Relaxed structures from a DFT study of In on Al's site at the perfect basal screw dislocation in AlN (P63mc)

They can include metastable forms and reference structures, such as a clean host or a free molecule. Learned potentials proposed many of the starting structures, and made any amorphous part.

The defect in the dipole's cell (Al287InN288, charge +1, net moment 1 μB), relaxed in r2SCAN:
576
Lattice="16.2484 -14.9327 1.5532 16.1962 14.9327 -1.5536 0 0 12.4276" pbc="T T T"
N 22.73 7.186 -0.652
Al 10.133 7.765 -0.6
Al 20.934 7.777 -0.471
N 20.94 9.671 -0.453
Al 11.937 10.24 -0.456
N 20.948 4.696 -0.354
Al 11.944 5.286 -0.383
N 11.93 7.185 -0.438
N 17.332 7.179 -0.361
Al 15.537 7.767 -0.357
N 15.539 9.663 -0.363
Al 17.333 10.254 -0.357
N 15.544 4.69 -0.272
Al 17.335 5.284 -0.28
N 17.329 12.15 -0.291
Al 15.538 12.736 -0.271
N 11.928 2.196 -0.157
Al 20.918 2.803 -0.204
N 17.323 2.196 -0.101
Al 15.531 2.792 -0.12
N 15.556 -0.295 0.127
Al 17.34 0.297 0.107
Al 29.089 2.791 0.148
N 20.938 -0.313 0.194
Al 11.957 0.294 0.164
Al 22.702 0.272 0.232
N 25.593 2.034 0.249
N 3.777 2.202 0.177
N 17.347 -2.784 0.295
Al 15.554 -2.193 0.27
N 11.962 -2.793 0.36
Al 20.943 -2.215 0.387
N 10.198 -0.303 0.355
Al 10.176 -2.187 0.505
Al 7.444 2.793 0.514
N 10.165 -5.261 0.622
Al 22.754 -4.68 0.624
N 22.744 -2.774 0.593
N 7.441 4.691 0.578
Al 25.468 5.315 0.6
N 26.385 -5.262 0.927
Al 6.538 -4.668 0.935
N 9.215 7.179 0.937
Al 23.647 7.768 0.882
N 6.525 -2.77 0.962
Al 26.395 -2.219 1.025
N 23.68 4.829 1.003
Al 9.226 5.276 0.952
N 20.029 7.183 1.101
Al 12.84 7.767 1.122
N 12.841 9.664 1.104
Al 20.028 10.26 1.116
N 28.181 -2.787 1.185
Al 4.735 -2.195 1.171
N 26.412 -0.283 1.176
N 9.178 2.194 1.238
N 12.85 4.692 1.197
Al 20.03 5.29 1.198
N 14.634 7.18 1.196
Al 18.232 7.771 1.183
N 18.235 9.666 1.189
Al 14.638 10.248 1.19
Al 6.483 0.329 1.301
In 23.683 2.719 1.344
N 18.241 4.691 1.281
Al 14.641 5.282 1.263
N 14.634 12.145 1.266
Al 18.231 12.741 1.27
N 4.722 -0.299 1.369
N 31.782 -0.299 1.424
Al 28.202 0.284 1.372
N 14.627 2.198 1.448
N 20.022 2.195 1.405
Al 12.839 2.796 1.381
Al 18.223 2.792 1.427
Al 1.126 0.3 1.452
N 14.667 -12.744 1.653
Al 18.246 -12.135 1.689
N 12.871 -0.298 1.733
N 18.248 -0.297 1.686
Al 14.649 0.297 1.662
Al 20.032 0.296 1.71
N 28.184 2.182 1.694
N 18.257 -10.237 1.833
Al 14.672 -9.651 1.841
N 14.656 -2.787 1.839
Al 18.246 -2.198 1.841
Al 4.685 2.809 1.773
N 12.877 -10.251 1.902
Al 20.049 -9.64 1.923
N 14.655 -7.758 1.911
Al 18.251 -7.166 1.928
N 18.251 -5.272 1.921
Al 14.657 -4.681 1.916
N 20.037 -2.797 1.937
Al 12.865 -2.192 1.886
Al 9.223 0.28 1.9
N 6.438 2.181 1.934
Al 26.453 2.815 1.895
N 20.047 -7.746 2.014
Al 12.864 -7.164 1.982
N 12.863 -5.275 1.998
Al 20.046 -4.691 1.994
N 23.697 -0.268 1.971
N 9.239 -2.774 2.103
N 26.39 4.679 2.096
Al 6.505 5.272 2.12
N 9.258 -7.736 2.164
Al 23.669 -7.169 2.233
N 23.676 -5.26 2.201
Al 9.249 -4.672 2.195
Al 23.664 -2.186 2.157
N 7.457 -5.263 2.465
Al 25.467 -4.678 2.463
N 25.456 -2.758 2.542
Al 7.456 -2.183 2.503
N 22.719 7.202 2.475
Al 10.132 7.766 2.505
N 10.158 4.69 2.552
Al 22.715 5.323 2.583
Al 20.925 7.785 2.639
N 3.824 -2.779 2.724
N 7.502 -0.289 2.71
Al 11.944 5.286 2.723
N 11.929 7.185 2.667
N 17.331 7.18 2.745
Al 15.536 7.768 2.749
N 15.538 9.663 2.743
N 20.936 9.676 2.654
Al 11.935 10.243 2.651
Al 17.333 10.255 2.75
Al 29.093 -2.201 2.771
Al 25.427 0.267 2.756
Al 10.153 2.802 2.779
N 15.541 4.69 2.833
N 20.935 4.698 2.759
Al 17.332 5.284 2.824
N 17.328 12.15 2.815
Al 15.537 12.736 2.836
N 29.094 -0.304 2.915
N 11.928 2.196 2.948
N 2.028 -0.294 2.98
Al 3.811 0.312 2.97
Al 30.881 0.29 2.994
N 22.535 2.097 3.031
N 17.317 2.197 3.003
Al 15.527 2.792 2.984
Al 20.84 2.802 2.973
N 17.348 -12.735 3.218
Al 15.565 -12.143 3.227
N 15.553 -0.296 3.233
Al 17.337 0.297 3.214
N 20.909 -0.339 3.317
Al 11.957 0.294 3.27
N 3.777 2.202 3.284
N 25.367 2.193 3.348
Al 29.086 2.795 3.274
N 15.565 -10.246 3.38
Al 17.357 -9.648 3.395
N 17.346 -2.787 3.401
Al 15.554 -2.194 3.377
Al 22.67 0.256 3.44
N 20.957 -10.225 3.476
Al 11.986 -9.64 3.486
N 11.957 -7.753 3.545
N 17.35 -7.755 3.472
Al 15.557 -7.164 3.465
N 15.556 -5.272 3.47
Al 17.35 -4.682 3.466
N 11.962 -2.794 3.467
Al 20.932 -2.224 3.499
N 10.199 -0.303 3.461
Al 20.957 -7.167 3.585
N 20.961 -5.267 3.566
Al 11.961 -4.683 3.561
Al 10.177 -2.187 3.611
Al 7.444 2.793 3.621
Al 10.165 -7.153 3.71
N 10.164 -5.263 3.735
Al 22.753 -4.676 3.73
N 22.741 -2.769 3.701
N 7.441 4.69 3.684
Al 25.438 5.276 3.709
N 22.752 -7.758 3.76
N 26.384 -5.263 4.029
Al 6.537 -4.667 4.042
N 9.215 7.178 4.043
Al 23.644 7.785 3.995
N 6.525 -2.769 4.068
Al 26.397 -2.194 4.149
N 23.657 4.668 4.108
Al 9.226 5.276 4.058
N 20.023 7.188 4.21
Al 12.84 7.766 4.228
N 12.842 9.661 4.21
Al 20.027 10.26 4.225
N 28.181 -2.793 4.293
Al 4.735 -2.195 4.278
N 26.41 -0.3 4.287
N 9.179 2.193 4.344
Al 23.617 2.77 4.331
N 12.849 4.692 4.303
Al 20.016 5.298 4.31
N 14.634 7.179 4.303
Al 18.227 7.773 4.291
N 18.233 9.667 4.296
Al 14.637 10.248 4.296
Al 6.483 0.329 4.408
N 18.229 4.695 4.389
Al 14.64 5.282 4.37
N 14.635 12.144 4.372
Al 18.231 12.741 4.376
N 4.722 -0.298 4.476
N 31.782 -0.298 4.529
Al 28.18 0.285 4.483
N 19.951 2.187 4.542
Al 12.838 2.796 4.488
Al 18.187 2.796 4.549
Al 1.125 0.3 4.559
N 14.625 2.198 4.555
N 14.662 -12.742 4.763
Al 18.247 -12.135 4.796
N 12.87 -0.299 4.84
N 18.229 -0.305 4.799
Al 14.648 0.297 4.769
Al 20.005 0.293 4.82
N 28.14 2.189 4.792
N 18.257 -10.237 4.941
N 14.656 -2.788 4.946
Al 4.685 2.809 4.88
N 12.878 -10.248 5.011
Al 14.672 -9.65 4.951
Al 20.048 -9.641 5.03
N 14.657 -7.757 5.018
Al 18.25 -7.166 5.035
N 18.25 -5.271 5.028
Al 14.657 -4.681 5.024
Al 12.864 -2.194 4.993
Al 18.24 -2.202 4.951
Al 9.223 0.279 5.007
N 6.439 2.181 5.041
Al 26.374 2.804 4.959
N 20.046 -7.747 5.121
Al 12.866 -7.163 5.092
N 12.864 -5.274 5.107
Al 20.045 -4.691 5.105
N 20.033 -2.797 5.054
N 23.709 -0.3 5.085
N 9.239 -2.771 5.21
N 26.379 4.68 5.204
Al 6.506 5.271 5.227
N 9.237 -7.761 5.272
Al 23.668 -7.17 5.339
N 23.674 -5.264 5.306
Al 9.25 -4.667 5.303
Al 23.669 -2.201 5.275
N 7.457 -5.254 5.574
Al 25.468 -4.683 5.57
Al 7.456 -2.182 5.61
N 22.726 7.174 5.57
Al 10.134 7.762 5.612
N 25.457 -2.778 5.654
N 10.158 4.689 5.659
Al 22.719 5.28 5.671
Al 20.932 7.775 5.745
N 3.825 -2.779 5.832
N 7.502 -0.288 5.817
Al 11.945 5.285 5.83
N 11.931 7.182 5.774
N 15.538 9.662 5.849
N 20.94 9.67 5.76
Al 11.937 10.239 5.756
Al 29.093 -2.202 5.874
Al 25.436 0.262 5.856
N 22.63 2.165 5.936
Al 10.153 2.802 5.886
N 15.537 4.691 5.941
N 20.928 4.698 5.861
Al 17.327 5.287 5.935
N 17.329 7.182 5.854
Al 15.535 7.768 5.856
Al 17.332 10.254 5.857
N 17.33 12.15 5.922
Al 15.539 12.736 5.941
N 29.095 -0.303 6.017
Al 20.877 2.799 6.038
N 2.029 -0.294 6.086
Al 3.811 0.312 6.077
Al 30.879 0.291 6.098
N 11.928 2.196 6.056
N 17.299 2.195 6.122
Al 15.517 2.793 6.097
N 17.347 -12.735 6.325
Al 15.564 -12.142 6.335
N 15.547 -0.298 6.343
Al 17.328 0.296 6.325
N 20.931 -0.313 6.417
Al 11.956 0.294 6.378
N 3.778 2.202 6.39
Al 29.064 2.791 6.366
N 15.565 -10.246 6.488
Al 17.357 -9.648 6.502
N 17.342 -2.788 6.511
Al 15.55 -2.195 6.486
Al 22.691 0.31 6.507
N 25.379 2.188 6.48
N 20.957 -10.226 6.583
Al 11.972 -9.647 6.592
N 11.953 -7.755 6.649
N 17.35 -7.754 6.58
Al 15.557 -7.165 6.574
N 15.555 -5.272 6.578
Al 17.348 -4.683 6.574
N 11.961 -2.795 6.574
Al 20.942 -2.211 6.605
N 10.198 -0.303 6.569
Al 20.956 -7.17 6.692
N 20.96 -5.272 6.674
Al 11.959 -4.686 6.668
Al 10.176 -2.187 6.719
Al 7.444 2.793 6.728
Al 10.158 -7.165 6.812
N 10.162 -5.271 6.839
Al 22.752 -4.682 6.837
N 22.739 -2.781 6.811
N 7.441 4.69 6.792
Al 25.445 5.276 6.814
N 22.752 -7.761 6.866
N 26.387 -5.27 7.136
Al 23.644 7.772 7.095
Al 6.536 -4.663 7.151
N 6.524 -2.767 7.177
Al 26.399 -2.204 7.248
N 23.664 4.683 7.208
Al 9.226 5.274 7.166
N 9.216 7.176 7.151
Al 23.648 2.789 7.317
N 20.025 7.185 7.316
Al 12.841 7.764 7.335
N 12.845 9.658 7.317
Al 20.029 10.257 7.331
N 28.185 -2.798 7.399
Al 4.734 -2.194 7.386
N 26.421 -0.312 7.387
N 12.849 4.692 7.412
Al 20.019 5.294 7.412
N 14.635 7.179 7.411
Al 18.23 7.772 7.398
N 18.234 9.666 7.403
Al 14.64 10.246 7.403
Al 6.483 0.329 7.515
N 9.179 2.194 7.452
N 18.231 4.694 7.495
Al 14.64 5.282 7.479
N 14.64 12.142 7.478
Al 18.231 12.74 7.484
N 4.722 -0.298 7.583
N 31.786 -0.299 7.632
Al 28.187 0.28 7.585
N 19.98 2.192 7.625
Al 12.836 2.796 7.597
Al 18.203 2.795 7.647
Al 1.127 0.3 7.663
N 14.621 2.198 7.667
N 14.651 -12.741 7.865
Al 18.248 -12.135 7.902
N 12.868 -0.3 7.948
N 18.238 -0.301 7.902
Al 14.645 0.296 7.878
Al 20.016 0.3 7.92
N 28.149 2.182 7.901
N 18.257 -10.237 8.047
Al 4.685 2.809 7.987
N 12.872 -10.25 8.116
Al 14.666 -9.652 8.056
Al 20.048 -9.642 8.137
N 14.654 -7.758 8.125
Al 18.251 -7.165 8.142
N 18.252 -5.27 8.136
Al 14.655 -4.682 8.131
N 14.654 -2.788 8.055
Al 12.863 -2.195 8.101
Al 18.243 -2.2 8.056
Al 9.223 0.28 8.114
N 6.439 2.181 8.148
Al 26.382 2.796 8.051
N 20.046 -7.749 8.228
Al 12.862 -7.165 8.196
N 12.862 -5.275 8.213
Al 20.046 -4.687 8.21
N 20.036 -2.791 8.157
N 23.72 -0.302 8.174
N 9.238 -2.775 8.317
N 26.381 4.674 8.314
Al 6.506 5.272 8.335
N 9.24 -7.761 8.382
Al 23.669 -7.175 8.444
N 23.676 -5.271 8.411
Al 9.249 -4.673 8.408
Al 23.671 -2.203 8.372
N 7.455 -5.262 8.677
Al 25.468 -4.69 8.672
Al 7.456 -2.182 8.718
N 22.729 7.175 8.674
Al 10.134 7.761 8.719
N 25.457 -2.786 8.756
N 10.158 4.69 8.768
Al 22.724 5.281 8.766
N 3.825 -2.781 8.939
N 7.502 -0.288 8.925
Al 25.447 0.253 8.937
Al 11.945 5.285 8.938
N 11.931 7.183 8.883
Al 20.934 7.773 8.851
N 20.941 9.668 8.868
Al 11.941 10.235 8.862
Al 29.1 -2.207 8.976
N 22.653 2.168 8.962
Al 10.153 2.803 8.994
N 15.541 4.69 9.049
N 20.934 4.701 8.965
Al 17.332 5.285 9.041
N 17.332 7.18 8.961
Al 15.537 7.767 8.964
N 15.539 9.662 8.957
Al 17.334 10.254 8.964
N 17.33 12.149 9.03
Al 15.539 12.735 9.049
N 29.108 -0.31 9.118
Al 20.897 2.803 9.121
N 2.029 -0.295 9.193
Al 3.811 0.312 9.184
Al 30.888 0.29 9.201
N 11.927 2.196 9.165
N 17.314 2.196 9.225
Al 15.526 2.792 9.202
N 17.348 -12.735 9.429
Al 15.564 -12.142 9.434
N 15.552 -0.296 9.449
Al 17.335 0.297 9.429
N 20.941 -0.31 9.518
Al 11.956 0.294 9.485
N 3.777 2.202 9.497
Al 29.087 2.789 9.458
N 15.564 -10.246 9.592
Al 17.356 -9.648 9.608
N 17.345 -2.786 9.617
Al 15.552 -2.194 9.592
Al 22.699 0.316 9.583
N 25.404 2.176 9.6
N 20.957 -10.226 9.691
Al 11.972 -9.649 9.697
N 17.35 -7.754 9.687
Al 15.556 -7.165 9.679
N 15.556 -5.272 9.685
Al 17.349 -4.682 9.681
N 11.96 -2.796 9.682
Al 20.946 -2.21 9.707
N 10.198 -0.303 9.676
N 11.953 -7.757 9.757
Al 20.956 -7.171 9.798
N 20.959 -5.273 9.779
Al 11.959 -4.686 9.774
Al 10.176 -2.187 9.825
Al 7.444 2.793 9.836
Al 10.159 -7.166 9.919
N 10.162 -5.271 9.946
Al 22.751 -4.689 9.938
N 22.738 -2.79 9.908
N 7.441 4.691 9.899
Al 25.447 5.272 9.918
N 22.752 -7.759 9.975
N 26.388 -5.269 10.244
Al 23.647 7.775 10.198
Al 6.537 -4.666 10.255
N 6.525 -2.769 10.282
Al 26.409 -2.224 10.338
N 23.666 4.684 10.306
Al 9.226 5.276 10.273
N 9.216 7.179 10.258
Al 23.665 2.795 10.352
N 20.028 7.183 10.423
Al 12.841 7.765 10.443
N 12.843 9.661 10.428
Al 20.03 10.257 10.437
N 28.194 -2.804 10.504
Al 4.734 -2.195 10.492
N 26.443 -0.333 10.467
N 12.85 4.692 10.519
Al 20.027 5.292 10.519
N 14.635 7.179 10.518
Al 18.232 7.771 10.505
N 18.235 9.665 10.51
Al 14.64 10.246 10.511
Al 6.483 0.329 10.622
N 9.178 2.193 10.559
N 18.239 4.693 10.603
Al 14.642 5.282 10.586
N 14.638 12.143 10.587
Al 18.231 12.74 10.591
N 4.721 -0.298 10.69
N 31.784 -0.299 10.742
Al 28.207 0.271 10.682
N 20.004 2.194 10.722
Al 12.839 2.796 10.704
Al 1.127 0.299 10.772
N 14.627 2.198 10.772
Al 18.216 2.795 10.751
N 14.667 -12.743 10.967
Al 18.246 -12.135 11.008
N 18.245 -0.299 11.006
Al 14.648 0.297 10.984
Al 20.024 0.3 11.021
N 28.2 2.171 10.995
N 12.871 -0.298 11.054
Al 4.685 2.809 11.094
Al 26.455 2.772 11.106
N 12.874 -10.252 11.221
N 18.256 -10.237 11.153
Al 14.669 -9.652 11.162
Al 20.048 -9.642 11.244
N 14.655 -7.758 11.232
Al 18.251 -7.164 11.249
N 18.252 -5.269 11.242
Al 14.656 -4.682 11.237
N 14.655 -2.788 11.161
Al 12.864 -2.193 11.207
Al 18.246 -2.199 11.161
Al 9.222 0.279 11.221
N 20.046 -7.748 11.335
Al 12.863 -7.167 11.302
N 12.863 -5.276 11.321
Al 20.047 -4.688 11.315
N 20.04 -2.79 11.26
N 23.73 -0.339 11.261
N 6.438 2.181 11.255
N 9.238 -2.772 11.423
N 26.374 4.646 11.426
Al 6.506 5.273 11.442
N 9.245 -7.765 11.492
N 23.676 -5.262 11.521
Al 9.25 -4.668 11.513
Al 23.67 -2.231 11.466
Al 23.669 -7.17 11.553
N 7.458 -5.26 11.783
Al 25.472 -4.69 11.781
Al 7.456 -2.182 11.824
N 25.466 -2.777 11.861
N 10.158 4.69 11.874
Al 22.732 5.295 11.865
N 3.825 -2.781 12.046
N 7.502 -0.288 12.031
Al 25.446 0.171 11.978
N 22.681 2.118 11.989
Al 29.098 -2.206 12.084
Al 10.153 2.803 12.1
N 29.099 -0.309 12.234
N 2.028 -0.295 12.301
Al 3.811 0.312 12.291
Al 30.886 0.289 12.312
N 17.349 -12.736 12.538
Al 15.565 -12.144 12.543
N 15.564 -10.247 12.699
Al 17.357 -9.648 12.714
N 20.957 -10.225 12.797
Al 11.976 -9.653 12.805
N 17.35 -7.754 12.793
Al 15.557 -7.164 12.786
N 15.557 -5.271 12.791
Al 17.35 -4.681 12.787
N 11.952 -7.762 12.864
Al 20.957 -7.169 12.905
N 20.963 -5.269 12.885
Al 11.961 -4.681 12.88
Al 10.165 -7.151 13.021
N 22.753 -7.757 13.081
